DFT results

According to rev-vdW-DF2, Ni(iPr-dad) adsorbed on Ni-terminated δ-Ni2Si(100) (axes b < a < c) (iPr-dad: 1,4-diisopropyl-1,4-diazabutadiene) has a shortest bond from adsorbate Ni to surface Si of 2.31 Å, a shortest bond from adsorbate Ni to surface Ni of 2.54 Å, a shortest bond from adsorbate N to surface Ni of 1.98 Å, a shortest bond from adsorbate C to surface Ni of 2.06 Å, a longest C-C bond length within the adsorbate of 1.53 Å and a Ni-N bond length within the adsorbate of 2.02 Å. According to rev-vdW-DF2, Ni(CH₂CHCH₂)(CH₂CHCH) on Si-terminated NiSi₂(111) has a shortest bond from adsorbate Ni to surface Si of 2.26 Å, a shortest bond from adsorbate Ni to surface Ni of 2.58 Å, a shortest bond from adsorbate C to surface Si of 1.87 Å, a longest Ni-C bond length within the adsorbate of 2.21 Å and a longest C-C bond length within the adsorbate of 1.52 Å. According to rev-vdW-DF2, Ni(acac) adsorbed on Ni/Si-terminated NiSi(010) (axes b < a < c) (acac: acetylacetonate) has a shortest bond from adsorbate Ni to surface Si of 2.21 Å, a shortest bond from adsorbate Ni to surface Ni of 2.35 Å, a shortest bond from adsorbate C to surface Si of 2.02 Å, a shortest bond from adsorbate O to surface Si of 1.68 Å, a shortest bond from adsorbate C to surface Ni of 2.16 Å and a longest C-C bond length within the adsorbate of 1.53 Å.